{"compound": "Ag2CuSO4", "space_group": "I4/mmm", "method": "r²SCAN+D4", "density [g/cm³]": 6.16}
{"compound": "Hf4In3", "space_group": "P6/mmm", "method": "DFT-PBE", "density [g/cm³]": 11.45, "energy above competing phases [meV/atom]": 36, "cohesive energy [eV/atom]": 4.77, "states at Fermi level [per eV per atom]": 0.32}
{"compound": "zirconium manganese germanide (ZrMn6Ge6)", "space_group": "P6/mmm", "method": "DFT-r2SCAN", "density [g/cm³]": 7.74, "energy above competing phases [meV/atom]": 4, "cohesive energy [eV/atom]": 4.00, "states at Fermi level [per eV per atom]": 0.27}
{"compound": "gold tantalum sulfide (AuTaS2)", "space_group": "P63/mmc", "method": "DFT-r2SCAN", "density [g/cm³]": 9.89, "energy above competing phases [meV/atom]": -2, "cohesive energy [eV/atom]": 5.22, "states at Fermi level [per eV per atom]": 0.09}
{"compound": "cesium tin phosphide (Cs2SnP2)", "space_group": "Ibam", "method": "DFT-PBE", "density [g/cm³]": 3.84, "energy above competing phases [meV/atom]": 33, "cohesive energy [eV/atom]": 2.71}
{"compound": "manganese lead arsenide (MnPbAs)", "space_group": "P4/nmm", "method": "DFT-r2SCAN", "density [g/cm³]": 7.94, "cohesive energy [eV/atom]": 3.16, "states at Fermi level [per eV per atom]": 0.348}
{"compound": "lithium bismuth oxide (LiBiO2)", "space_group": "Iba2", "method": "r²SCAN+rVV10", "density [g/cm³]": 7.11, "cohesive energy [eV/atom]": 4.10}
{"compound": "tantalum iron phosphide (TaFeP)", "space_group": "Pnma", "method": "DFT-PBE", "density [g/cm³]": 11.68, "energy above competing phases [meV/atom]": -134, "cohesive energy [eV/atom]": 6.37, "states at Fermi level [per eV per atom]": 0.26}
{"compound": "calcium molybdenum nitride (CaMo3N6)", "space_group": "P63/mcm", "method": "r²SCAN+rVV10", "density [g/cm³]": 5.25, "energy above competing phases [meV/atom]": 345, "cohesive energy [eV/atom]": 5.31, "states at Fermi level [per eV per atom]": 0.73}
{"compound": "LuBi(BO3)2", "space_group": "Pmn21", "method": "DFT-r2SCAN", "density [g/cm³]": 7.56, "cohesive energy [eV/atom]": 6.18}
{"compound": "Li-Sc-Sn compound LiSc4Sn4", "space_group": "P21/c", "method": "DFT-PBE", "density [g/cm³]": 5.22, "energy above competing phases [meV/atom]": 30, "cohesive energy [eV/atom]": 4.00, "states at Fermi level [per eV per atom]": 0.65}
{"compound": "molybdenum phosphide (MoP)", "space_group": "Pnma", "method": "DFT-r2SCAN", "density [g/cm³]": 7.26, "energy above competing phases [meV/atom]": 99, "cohesive energy [eV/atom]": 5.12, "states at Fermi level [per eV per atom]": 0.47, "expt.": "MoP (hexagonal, P-6m2): density 7.34 g/cm³ (298 K)"}
{"compound": "Sc-Al compound ScAl2", "space_group": "I41/amd", "method": "DFT-r2SCAN", "density [g/cm³]": 3.03, "energy above competing phases [meV/atom]": 82, "cohesive energy [eV/atom]": 4.19, "states at Fermi level [per eV per atom]": 0.66, "expt.": "ScAl2 (Fd-3m): density 3.017 g/cm³ (X-ray density)"}
{"compound": "Zr2TeBr6", "space_group": "C2/m", "method": "DFT-r2SCAN", "density [g/cm³]": 4.18, "energy above competing phases [meV/atom]": 22, "cohesive energy [eV/atom]": 3.90}
{"compound": "CsClO4", "space_group": "P21/m", "method": "DFT-r2SCAN", "density [g/cm³]": 3.32, "energy above competing phases [meV/atom]": 18, "cohesive energy [eV/atom]": 2.97, "expt.": "CsClO4 (Pnma): density 3.327 g/cm³ (298 K)"}
{"compound": "MgSiO2(OH)2", "space_group": "P21/c", "method": "r²SCAN+rVV10", "density [g/cm³]": 3.50, "energy above competing phases [meV/atom]": 126, "cohesive energy [eV/atom]": 5.08, "expt.": "MgSiO2(OH)2 (phase H, Pnnm): density 3.47 g/cm³"}